Calculated properties

compound & space group & system & method & remark & result \\
\hline
UCuAs2 & No. 129 & copper-site silver, 1 in 8 & BEEF-vdW & doubtful: it includes the strain energy of another functional's geometry & substitution energy E_sub 0.48 eV \\
Na4UO5 & No. 87 & neutral sodium vacancy defect, 40-atom cell & r2SCAN meta-GGA & - & net spin magnetization integrated over the cell 0.998 Bohr magnetons; largest on-site spin moment 0.083 Bohr magnetons \\